Calculated properties

Within HSE06, a-La$_2$O$_3$/a-SiO$_2$ interface with a nearby oxygen vacancy (d = 1.8 Å from interface 1 into a-La$_2$O$_3$, local coordination 4 × La) (remark: one site in one model; the glass itself may hold the carrier; the defect moves or rebonds away from this site; not converged with the cell's size; a lower structure may be missing; this method missed its lab check) is found to have a Fermi level above the amorphous La$_2$O$_3$ VBM at which charge states +2 and 0 have equal formation energy of 4.35 eV, a conduction band minimum of amorphous La$_2$O$_3$ minus the (+2/0) charge transition level of 0.38 eV, a Fermi level above the amorphous SiO$_2$ VBM at which charge states +2 and 0 have equal formation energy of 6.43 eV and a conduction band minimum of amorphous SiO$_2$ minus the (+2/0) charge transition level of 1.04 eV.
an additional nickel atom in the amorphous TiSi$_2$O$_6$ matrix (charge 0 e, most stable site in each amorphous cell, cell-averaged) was studied in r²SCAN (remark: a learned potential made the glass; an electronic state is unsure), where its Q$_B$(Ni) equals 0.37 e and its net spin magnetization equals 0.0 Bohr magnetons.
the PtHF$_5$ + H$_2$ → PtH$_2$F$_4$ + HF TS (protolysis, gas phase) (triplet pathway, step 2 of 2) was studied in ωB97X-D3(BJ), where its r_Pt–F (bond cleaved in the reaction) equals 2.91 Å, its platinum-fluorine bond order from Mayer analysis for the bond that the reaction breaks equals 0.10, its interatomic distance for the H–H bond that undergoes cleavage equals 3.13 Å, its Mayer bond index of the scissile H–H bond equals 0.00, its separation of the platinum and hydrogen atoms between which the reaction forms a bond equals 2.60 Å and its Pt-H Mayer bond order (bond formed by the reaction) equals 0.13.
A Cl atom (bonded to Si, and to In of the surface) of intact adsorbed SiMe3Cl on InP(110) (clean surface) (θ = 0.68 nm⁻²) was studied in PBEsol ΔSCF on r²SCAN+rVV10 geometries (remark: its lab check passed, but had no case like this), where its Cl 2p3/2 core-level binding energy (CLBE, from the surface's pre-adsorption vacuum level, aligned to one measured peak) equals 204.83 eV.
Within r²SCAN+rVV10, the etch step H2O2(g) → H2O (near the surface, with no covalent bond to it) + O (on a further Ge and its neighbour Si), with the surface's Ge-Si parted (the first reaction of H2O2 near the Si-Si back bond of (*GeH)(*Si)2SiH) on Si0.5Ge0.5(100)-(2×1), with one H on each dimer atom (near the site: one Si that starts bonded to Si at 2.35, Ge at 2.38, Ge at 2.40 and Ge at 2.41 Å, 1.22 nm² cell) (remark: one random arrangement of the alloy) is found to have an outward supercell dipole with surface-bound products minus that of the starting surface of -0.38 e Å.
initially clean AlN(10-10) after adsorption of 8.6 Cl atoms per nm² (0.93 nm² slab cell) was studied in rev-vdW-DF2//r²SCAN+rVV10 (remark: a rebuilt layer, which a real surface needn't reach), where its vacuum-level shift ΔE$_{vac}$ from the unmodified surface, with the slab-interior potential as reference equals 1.64 eV.
Within HSE06 ΔSCF on r²SCAN+rVV10 geometries, a C atom (in C3H9O4Si; bonded to 3 H and Si) of the adsorbed product of the step O-SiHMe(OEt)* + O3 → O-SiMe(OEt)(OOOH)* (earlier: SiHMe(OEt)2 binds at O-H and loses OEt as EtOH) on OH-terminated α-cristobalite SiO$_2$(101) bearing 4.9 single Si–OH groups per square nanometer (θ = 0.61 nm⁻²) (remark: its lab check passed, but had no case like this; the product may have lower forms) is found to have a C 1s core-level binding energy (CLBE, from the surface's pre-adsorption vacuum level, aligned to one measured peak) of 290.46 eV.
Within LAK on r²SCAN geometries, an O atom (bonded to 1 In and 3 Ga at 1.86 to 2.51 Å) in amorphous oxide with a metal composition of In:Ga:Zn = 1:4:1 (sample 3, generated by quenching, no defect introduced) (remark: such values missed their lab check; a learned potential made the glass; the sign means little, as η is near 1) is found to have a ¹⁷O quadrupolar coupling constant C_Q of 2.53 MHz.
CH3C(=NCH3)NHCH3* → CH3C(NCH3)2* + H* over Al/Ru-terminated RuAl (110) (HMe-amd: N,N'-dimethylacetamidine, Me-amd: N,N'-dimethylacetamidinate) was studied in RPBE//rev-vdW-DF2, where its transition-state energy relative to the adsorbed reactant equals 0.60 eV and its TS energy vs. gas-phase reactant equals 0.17 eV.
The etch step SOCl2(g) → 2 Cl (each on 1 W) + SO (on 1 O) (SOCl2 breaking its S-Cl bond) on pristine monoclinic WO$_3$(001) (1.08 nm² slab cell) was studied in HSE06-D3(BJ)//r²SCAN+rVV10 (remark: not checked against measurements), where its ΔE‡ relative to the adsorbed state equals 0.93 eV, its E$_{TS}$ − E$_{separated}$ reactants equals 0.26 eV, its reverse barrier equals 0.46 eV and its overall energy barrier (largest energy rise from any state to any later state) equals 0.93 eV.
A free-standing 1.19 nm thick (110) film of ScAl (Pm-3m) (5 atomic layers, 300 K, current along [1-10]) was studied in PBEsol on rescaled r²SCAN geometries (remark: not checked against measurements), where its ballistic electrical conductance per unit width with a rigid -0.2 eV shift of the Fermi level equals 4.43 G₀/nm, its ballistic electrical conductance per unit width with a rigid -0.1 eV shift of the Fermi level equals 4.90 G₀/nm, its ballistic electrical conductance per unit width with a rigid +0.1 eV shift of the Fermi level equals 6.17 G₀/nm and its ballistic electrical conductance per unit width with a rigid +0.2 eV shift of the Fermi level equals 6.92 G₀/nm.
Within r²SCAN+rVV10 with HSE06 band edges + a polaron self-interaction correction, K on Zn's site in ZnTe (F-43m) (in the growth that favours it most, with chemical potentials relative to the elements of -1.99 eV for K and -0.96 eV for Zn) (remark: not converged with the cell's size; not checked against measurements) is found to have an energy of formation for net charge 0 with the electron chemical potential at the VBM of 2.27 eV.
A Sn dopant on a Hf site paired with an O self-interstitial (Sn$_{Hf}$–O$_{i}$) in monoclinic HfO$_2$ (charge -1, spin 1/2, about C1 symmetry, nucleus: Sn with 7 O at 2.03 to 2.29 Å, part of the defect, 3.62 Å from the atom with the most spin) was studied in r²SCAN on HSE06 geometries (remark: this charge is never the stable one), where its Voronoi atomic spin population ρ equals 0.000 electrons.
Within ωB97M-V//ωB97X-D3(BJ), the neutral Cl-loss channel leading to rearranged ScCl(NiPr$_2$)⁻ in gas-phase DEA to ScCl$_2$(NiPr$_2$) (remark: not checked against measurements) is found to have a thermochemical reaction threshold ΔE(0 K) of 4.58 eV.
Within HSE06 on r²SCAN geometries, an O atom (bonded to 4 In; 2.47 Å from the defect) at interstitial H (charge -1; as H on metal; nearest metals In at 1.7 Å, In at 2.2 Å, In at 2.6 Å, In at 2.8 Å and In at 2.9 Å) in amorphous In2O3 (remark: such values missed their lab check; a learned potential made the glass; usually not the lowest form at this charge) is found to have a ¹⁷O quadrupolar coupling constant C_Q of 1.25 MHz.
Within r²SCAN, an O atom (bonded to 3 In and 1 Zn; 3.56 Å from the defect) at interstitial H (charge -1; as H on metal; nearest metals In at 2.0 Å, In at 2.0 Å, Zn at 2.6 Å, Zn at 3.0 Å and Ga at 3.2 Å) in amorphous In-Ga-Zn oxide (In:Ga:Zn = 5:1:3) (remark: not checked against measurements; a learned potential made the glass; usually not the lowest form at this charge; without the cell's charged background, about 0.2 eV higher per unit of positive charge; with the core hole its sign may differ) is found to have a ΔE$_B$(O 1s, initial state) with respect to the pristine-film O average of -0.09 eV and an initial-state O 1s core-level binding energy shift relative to the same atom in the defect-free structure of -0.04 eV.